Simulation summary

[r2SCAN+rVV10] (001)-oriented tetragonal P4mm BaTiO₃ sandwiched between SrO-terminated SrRuO₃(001) (bottom) and Ag(001) (top), with the electrodes shorted, 17 cation planes thick, ending in TiO2, cubic perovskite SrRuO3 and fcc Ag strained to fit the film, abrupt single-domain model, polarized away from the top interface (remark: not checked against measurements): strain normal to the interface at the film's mid-thickness, taking bulk with the same in-plane lattice as zero = 0.2 %, average out-of-plane polar cation–anion displacement in the bulk = 0.14 angstrom
[r2SCAN+rVV10] short-circuited Ti(0001)/wurtzite ZnO(0001)/Ti(0001) capacitor, 8 cation planes thick, hcp Ti strained to fit the film, single domain (remark: not checked against measurements; an electrode reconstructed; an interface reacted): strain normal to the interface at the film's mid-thickness, taking bulk with the same in-plane lattice as zero = 0.2 %
[r2SCAN+rVV10] KNbO₃(001) thin-film capacitor (polar tetragonal P4mm phase) with TiN(001) electrodes at zero bias (short circuit), 17 cation planes thick, ending in KO, rock-salt TiN strained to fit the film, started as one domain, polarity named as it started (remark: not checked against measurements; the electrode is strained by up to 6.0%; the film split into two opposed domains, so its polarization and field are only means): strain normal to the interface at the film's mid-thickness, taking bulk with the same in-plane lattice as zero = -0.9 %